First-principles data

- Zr2VAl3 (space group R-3m), spin polarization neglected: PBEsol volume 17 Å³/atom
- Sc2ZrNiCu2Al3 (space group Amm2), biaxially strained by +1.5% in the (100) plane: r2SCAN+rVV10 volume 16 Å³/atom
- BaCu2O2 (space group I41/amd), +1% uniaxial strain along [100]: rigid-ion Morse (force field) strain energy 0.403 meV atom⁻¹, uniaxial stress (tension positive) 0.786 GPa
- CdSnO2 (space group Pmm2), at 8 GPa: HSE06+D3 calculated E_g^dir 1.401 eV